First-principles data

* hexagonal CrIr$_2$ [P$\bar{6}$2m]: DFT (r2SCAN) (remark: doubtful: it includes the strain energy of another functional's geometry) formation energy -0.05 eV/atom
* eta-AuSn4 [Ccce]: SevenNet-l3i5 (machine-learned potential) formation energy -0.07 eV/atom [lab value: AuSn4 (η, Aea2): formation enthalpy -38.7 kJ/mol, or -0.0802 eV/atom (273 K)]